* freestanding (010)-oriented monoclinic Hf$_{0.5}$Zr$_{0.5}$O$_{2}$ (P21/c) thin film with a thickness of 6 cation layers, hafnium and zirconium occupying alternate planes, 1 H$_{2}$O added to each face of the 27 Å² cell: r²SCAN+rVV10 (remark: not checked against measurements; sensitive to the arrangement of H; the k-mesh can miss a band edge) E$_{vac}$ − E$_{VBM}$ at the surface with the higher E$_{vac}$ 7.11 eV, depth of the valence band maximum below the lower of the two surface vacuum levels 6.88 eV, higher-vacuum-level-side electron affinity 2.67 eV, electron affinity (EA) on the lower-vacuum-level side 2.44 eV, calculated band gap (counting any surface states) 4.4 eV
* freestanding (101)-oriented tetragonal HfO$_{2}$ (P42/nmc) thin film with a thickness of 10 cation layers, indexing cell: 3.6 × 3.6 × 5.2 Å, adsorbates: none: r²SCAN+rVV10 (remark: the same calculation in HSE06 missed its lab check; the k-mesh can miss a band edge) ionisation potential from the bulk valence band maximum averaged over the two faces 7.62 eV
* freestanding (110)-oriented tetragonal ZrO$_{2}$ (P42/nmc) thin film with a thickness of 4 cation layers, indices based on a 3.6 × 3.6 × 5.2 Å unit cell, bare surfaces, symmetry preserved: HSE06 on r²SCAN+rVV10 geometries (remark: this method missed its lab check; keeps its phase only while its symmetry is held; the k-mesh can miss a band edge) ionisation potential from the bulk valence band maximum averaged over the two faces 8.92 eV